Simulation summary

1. a-InGaZnO (In:Ga:Zn = 10:1:1), O atom (bonded to 3 In and 1 Zn; 2.83 Å from the defect) at interstitial H (charge -1; as H on metal; nearest metals In at 1.8 Å, Zn at 2.7 Å, In at 2.9 Å, In at 3.3 Å and Ga at 3.3 Å): r²SCAN (remark: not checked against measurements; a learned potential made the glass; the structure isn't a minimum in HSE06; usually not the lowest form at this charge; without the cell's charged background, about 0.2 eV higher per unit of positive charge; with the core hole its sign may differ) O 1s binding energy shift in the initial-state approximation, relative to the O mean in the pristine film 0.24 eV, change in the atom's initial-state O 1s binding energy on introducing the defect -0.03 eV
2. amorphous In-Zn oxide (In:Zn = 1:2), O atom (bonded to 1 In and 3 Zn; 2.78 Å from the defect) at an O vacancy holding two H (charge +2; as one H on metal and a hydroxyl; the missing O was bonded to 2 In and 2 Zn; nearest metals In at 2.1 Å, Zn at 2.1 Å, Zn at 2.4 Å, In at 2.8 Å and Zn at 3.0 Å): r²SCAN (remark: not checked against measurements; a learned potential made the glass; without the cell's charged background, about 0.2 eV higher per unit of positive charge; with the core hole its sign may differ) O 1s binding energy shift in the initial-state approximation, relative to the O mean in the pristine film -0.02 eV, change in the atom's initial-state O 1s binding energy on introducing the defect 0.32 eV
3. a-InGaZnO (In:Ga:Zn = 1:2:1), O atom (bonded to 1 In, 1 Ga and 1 Zn; 2.64 Å from the defect) at an O vacancy holding two H (charge 0; as two H on metals; the missing O was bonded to 2 Ga and 1 Zn; nearest metals Ga at 1.7 Å, Zn at 2.6 Å, Ga at 2.6 Å, Ga at 3.1 Å and Ga at 3.1 Å): r²SCAN (remark: not checked against measurements; a learned potential made the glass; includes a lasting rearrangement of the glass; with the core hole its sign may differ) O 1s binding energy shift in the initial-state approximation, relative to the O mean in the pristine film -0.47 eV, change in the atom's initial-state O 1s binding energy on introducing the defect -0.14 eV
4. a-InGaZnO (In:Ga:Zn = 3:2:1), O atom (bonded to 2 In, 1 Ga and 1 Zn; 3.32 Å from the defect) at an O vacancy holding one H (charge -1; as H on metal; the missing O was bonded to 2 In and 2 Ga; nearest metals Ga at 1.6 Å, In at 2.1 Å, Ga at 2.2 Å, In at 2.8 Å and Zn at 3.4 Å): r²SCAN (remark: not checked against measurements; a learned potential made the glass; it may ionize in a larger cell; metals trap two of the electrons, and in HSE06 such forms are almost never as stable as charge +1; without the cell's charged background, about 0.2 eV higher per unit of positive charge; with the core hole its sign may differ) O 1s binding energy shift in the initial-state approximation, relative to the O mean in the pristine film -0.01 eV, change in the atom's initial-state O 1s binding energy on introducing the defect 0.03 eV
5. a-InGaZnO (In:Ga:Zn = 5:1:6), O atom (neighbours Zn at 1.93 Å (which has 4 O), In at 2.13 Å (6 O), In at 2.20 Å (5 O); 2.59 Å from the defect) at interstitial H (charge -1; as H on metal; nearest metals In at 1.9 Å, In at 2.1 Å, Zn at 2.7 Å, Zn at 2.9 Å and In at 3.1 Å): r²SCAN (remark: not checked against measurements; a learned potential made the glass; usually not the lowest form at this charge; without the cell's charged background, about 0.2 eV higher per unit of positive charge; with the core hole its sign may differ) O 1s binding energy shift in the initial-state approximation, relative to the O mean in the pristine film -0.75 eV, change in the atom's initial-state O 1s binding energy on introducing the defect -0.52 eV
6. amorphous In-Ga-Zn oxide (In:Ga:Zn = 5:1:3), O atom (neighbours Zn at 1.88 Å (which has 3 O), Zn at 2.05 Å (5 O), In at 2.07 Å (4 O); H at 2.26 Å; 2.26 Å from the defect) at an O vacancy with one H 3.8 Å away (charge -1; as H on metal; the missing O was bonded to 1 Ga and 2 Zn; the metals nearest to the vacant site are In at 1.6 Å, In at 1.8 Å, Zn at 1.9 Å, Zn at 3.5 Å and In at 3.6 Å): r²SCAN (remark: not checked against measurements; a learned potential made the glass; it may ionize in a larger cell; metals trap two of the electrons, and in HSE06 such forms are almost never as stable as charge +1; without the cell's charged background, about 0.2 eV higher per unit of positive charge; with the core hole its sign may differ) O 1s binding energy shift in the initial-state approximation, relative to the O mean in the pristine film -0.95 eV, change in the atom's initial-state O 1s binding energy on introducing the defect -0.82 eV
7. amorphous In-Ga-Zn oxide (In:Ga:Zn = 4:1:1), O atom (bonded to 4 In; 3.11 Å from the defect) at an O vacancy holding one H (charge +1; as H on metal; the missing O was bonded to 3 In; nearest metals In at 2.1 Å, In at 2.2 Å, In at 2.9 Å, In at 3.7 Å and In at 3.7 Å): r²SCAN (remark: not checked against measurements; a learned potential made the glass; without the cell's charged background, about 0.2 eV higher per unit of positive charge; with the core hole its sign may differ) O 1s binding energy shift in the initial-state approximation, relative to the O mean in the pristine film -0.37 eV, change in the atom's initial-state O 1s binding energy on introducing the defect 0.01 eV
8. amorphous indium gallium oxide with an atomic In:Ga ratio of 1:5, O atom (neighbours Ga at 1.85 Å (which has 3 O), Ga at 1.86 Å (4 O), Ga at 1.97 Å (5 O); 2.76 Å from the defect) at interstitial H (charge -1; as H on metal; nearest metals Ga at 1.6 Å, In at 2.3 Å, Ga at 3.0 Å, In at 3.1 Å and Ga at 3.2 Å): r²SCAN (remark: not checked against measurements; a learned potential made the glass; usually not the lowest form at this charge; without the cell's charged background, about 0.2 eV higher per unit of positive charge; with the core hole its sign may differ) O 1s binding energy shift in the initial-state approximation, relative to the O mean in the pristine film 0.15 eV, change in the atom's initial-state O 1s binding energy on introducing the defect -0.53 eV
9. amorphous gallium zinc oxide with an atomic Ga:Zn ratio of 1:2, O atom (bonded to 2 Ga and 1 Zn; 3.30 Å from the defect) at an O vacancy holding two H (charge 0; as two H on metals; the missing O was bonded to 1 Ga and 3 Zn; nearest metals Ga at 1.8 Å, Zn at 2.1 Å, Zn at 2.2 Å, Zn at 3.1 Å and Zn at 3.2 Å): r²SCAN (remark: not checked against measurements; a learned potential made the glass; includes a lasting rearrangement of the glass; with the core hole its sign may differ) O 1s binding energy shift in the initial-state approximation, relative to the O mean in the pristine film -0.02 eV, change in the atom's initial-state O 1s binding energy on introducing the defect -0.05 eV
10. a-InGaZnO (In:Ga:Zn = 2:1:3), O atom (bonded to 1 In, 1 Ga and 1 Zn; 2.72 Å from the defect) at interstitial H (charge -1; as H on metal; nearest metals Zn at 1.7 Å, Zn at 1.8 Å, Zn at 1.9 Å, Ga at 3.5 Å and In at 3.5 Å): r²SCAN (remark: not checked against measurements; a learned potential made the glass; usually not the lowest form at this charge; includes a lasting rearrangement of the glass; without the cell's charged background, about 0.2 eV higher per unit of positive charge; with the core hole its sign may differ) O 1s binding energy shift in the initial-state approximation, relative to the O mean in the pristine film -0.20 eV, change in the atom's initial-state O 1s binding energy on introducing the defect 0.14 eV
11. amorphous gallium zinc oxide with an atomic Ga:Zn ratio of 5:1, O atom (bonded to 3 Ga; 2.68 Å from the defect) at interstitial H (charge +1; as a hydroxyl; nearest metals Ga at 2.4 Å, Zn at 2.5 Å, Zn at 2.5 Å, Ga at 2.6 Å and Ga at 2.8 Å): r²SCAN (remark: not checked against measurements; a learned potential made the glass; without the cell's charged background, about 0.2 eV higher per unit of positive charge; with the core hole its sign may differ) O 1s binding energy shift in the initial-state approximation, relative to the O mean in the pristine film 0.09 eV, change in the atom's initial-state O 1s binding energy on introducing the defect 0.21 eV
12. a-InGaZnO (In:Ga:Zn = 2:3:1), O atom (bonded to 1 In and 2 Ga; 2.47 Å from the defect) at an O vacancy holding one H (charge -1; as H on metal; the missing O was bonded to 2 In and 1 Ga; nearest metals In at 1.6 Å, Ga at 2.4 Å, In at 2.4 Å, Ga at 2.8 Å and Zn at 3.1 Å): r²SCAN (remark: not checked against measurements; a learned potential made the glass; metals trap two of the electrons, and in HSE06 such forms are almost never as stable as charge +1; without the cell's charged background, about 0.2 eV higher per unit of positive charge; with the core hole its sign may differ) O 1s binding energy shift in the initial-state approximation, relative to the O mean in the pristine film 0.07 eV, change in the atom's initial-state O 1s binding energy on introducing the defect 0.36 eV